DFT results

Crystal; Symmetry; Case; Method; Result
ordered Sn0.75Si0.25C; P-6m2; -; r2SCAN+rVV10; volume 15.7 Å3/atom
PdNiGe2; P21/m; uniaxially strained by -3.6% along [001], zero transverse strain; DFT (r2SCAN); "density of states within about 0.2 eV of the Fermi energy 0.289 states/eV per atom; elastic strain energy 12.63 meV atom⁻¹; uniaxial stress σ (positive in tension) -7.841 GPa"
Ca2PI; P3m1; -; PET-OMat-S+D3(BJ) (machine-learned potential); wavenumber of the lowest-lying optical phonon at the Brillouin zone centre (negative if imaginary) 58.89 1/cm
LiInGe; F-43m; using the LiInSn cell parameters; DFT (PBEsol); bulk modulus B0 19 GPa